DFT results

Compound	Symmetry	System	Theory	Remark	a$_{iso}$(²⁷Al) [MHz]	²⁷Al dipolar hyperfine coupling b (A$_∥$ = a$_{iso}$ + 2b) [MHz]
α-Al$_2$O$_3$	R-3c	Fe$_{\mathrm{i}}$ center, charge +1, spin 3/2, about Ci symmetry, nucleus: Al with 6 O at 1.84 to 1.97 Å, 3.68 Å from the atom with the most spin, mean of 2 alike	DD-PBE0 on HSE06 geometries	the isotropic part lacks core polarization	1.35	0.46
wurtzite AlN	P63mc	vacancy of N next to interstitial H, charge -1, spin 1/2, about C1 symmetry, nucleus: Al with 3 N at 1.90 to 1.92 Å, with the most spin	hybrid DFT (HSE06)	the isotropic part lacks core polarization	255	17.6